Simulation summary

Within DFT-r2SCAN, Ti impurity at the hcp Ru (10-12)[1-210] symmetric tilt GB (taking the place of ruthenium atoms, 1.46 solute atoms per square nanometre) is found to have a shortest Ti-Ru distance of 2.57 Å, a Bader charge of the Ti solute of 1.47 e and an expansion normal to the boundary, relative to the clean one of 0.02 Å. Ti substituting for Ru at the Σ5 (310)[001] symmetric tilt grain boundary in CsCl-type RuAl (1.18 solute atoms per nm²) was studied in DFT-r2SCAN, where its shortest Ti-Ru distance equals 2.42 Å, its shortest Ti-Al distance equals 2.58 Å, its Bader charge of the Ti solute equals 1.34 e and its expansion normal to the boundary, relative to the clean one equals 0.03 Å.